DFT results

CoPt15Zn4 (P4/mmm) by r2SCAN -> minimum cobalt–platinum bond distance d$_{min}$ 2.73 Å, shortest Pt–Pt distance 2.73 Å, minimum platinum–zinc bond distance d$_{min}$ 2.74 Å
PbPtBr6 (C2/c) by r²SCAN+rVV10 -> minimum platinum–bromine bond distance d$_{min}$ 2.47 Å, minimum lead–bromine bond distance d$_{min}$ 2.99 Å